Computed values

[HSE06] AsCd2P3 (C2, monoclinic) (remark: doubtful: it includes the strain energy of another functional's geometry): energy relative to the composition-weighted average of CdAs2 and CdP2 in their I4122 forms = 12.22 meV atom⁻¹
[PBEsol] AuBNb (P-62m, hexagonal), on the lattice of NbNiB: average nearest-neighbor distance ⟨dNN⟩ = 2.263 Å, mean distance d_avg of the 12 nearest atoms from the Au site = 2.492 Å
[HSE06] VCrPt4 (Pmmm), +3% uniaxial strain along [010] (remark: doubtful: the cells may be in different spin or electronic states, so their differences needn't come from the stated change): maximum spin magnetic moment on a single atom = 3.578 μB, strain energy = 1.225 meV atom⁻¹, longitudinal stress in uniaxial tension (+) or compression (−) = 2.683 GPa
[PBEsol] Sr2TlInBr6 (R3): stiffness matrix element C44 = 6.69 GPa, isotropic Poisson ratio (VRH) = 0.385, longitudinal sound velocity vl (polycrystalline) = 2.419 km/s, speed of sound (shear waves, polycrystal) = 1.047 km/s, Debye temperature from elastic wave velocities = 105.2 K
[r2SCAN] AuSr2 (I4/mmm, tetragonal): ab-plane electron-phonon resistivity at 300 K = 17.46 micro-ohm cm, phonon-limited electrical resistivity ρc at 300 K = 15.85 micro-ohm cm, e-ph coupling constant = 0.282, electron mean free path (EMFP) at 300 K = 10.48 nm
[HSE06] Cl6InLi2Na (R3, rhombohedral), -0.8% biaxial strain in the (10-10) plane: calculated minimum direct band gap = 5.176 eV, strain energy = 0.402 meV atom⁻¹, mean in-plane normal stress in the tension-positive convention = -0.366 GPa
[PBEsol] HgPbS3Sn (P3m1, trigonal) (remark: doubtful: the cell is unstable against strain in DFT): stiffness matrix element C11 = 82.50 GPa, stiffness matrix element C12 = 68.68 GPa, stiffness matrix element C13 = 53.53 GPa, stiffness matrix element C33 = 85.85 GPa, stiffness matrix element C44 = -5.94 GPa
[r2SCAN] CaCl2I2Rb2 (I4/mmm, tetragonal), at 1.5 GPa: volumetric strain = -7.131 %